First-principles data

Compound & System & Method & Remark & Initial-state oxygen 1s core-electron binding energy minus its mean value in the film without defects [eV] & Initial-state ΔBE(O 1s) vs. the same atom without the defect [eV] \\
\hline
low-density a-InGaZnO$_{4}$ (ρ = 4.75 g/cm³) & O atom (bonded to 1 Ga and 2 Zn; 3.65 Å from the defect) at interstitial H (charge -1; as a hydroxyl; nearest metals Ga at 2.6 Å, In at 2.9 Å, In at 3.0 Å, Ga at 3.8 Å and Zn at 3.8 Å) & DFT-r2SCAN & not checked against measurements; a learned potential made the glass; metals trap two of the electrons, and in HSE06 such forms are almost never as stable as charge +1; without the cell's charged background, about 0.2 eV higher per unit of positive charge; with the core hole its sign may differ & -0.26 & -0.24 \\